Computed values

Co1 Ge1 Li2 S4 (#7), point defect P_S (site 1 of 4), 1 in every 16 substituted | PBEsol (remark: doubtful: the cell isn't fully relaxed) | total magnetization of the cell: 11.06 Bohr magnetons | highest spin moment of any atom: 2.098 Bohr magnetons
aluminum niobium oxide AlNbO₄ (#15), neutral point defect Nb_Al, simulation box of 24 atoms | MS1 | total magnetization of the cell: 2 Bohr magnetons | highest spin moment of any atom: 0.531 Bohr magnetons
palladium tin selenide Pd₂SnSe₃ (#164), (0001)-oriented surface, 10.0-Å-thick slab | r2SCAN+SOC | DOS within ~0.2 eV of E_F: 0.601 states/eV per atom
Na5Cl4Br (C2/m) | r2SCAN | theoretical bandgap energy: 5.4 eV